First-principles data

Within HSE06, an interfacial N dangling bond backed by three Ga, with F added, in Si3N4 on the polar faces of GaN (in the GaN, 1.0 Å away from interface 2 with Si3N4, nitrogen face (000-1)) (remark: one site in one model; the site was built around H, so may be tight; a lower structure may be missing; a nearby site is lower; a lower state of another sort isn't counted; not checked against measurements) is found to have an energy gained by binding F, relative to interstitial F 4.9 Å into GaN, for EF at the GaN valence-band edge of 1.16 eV.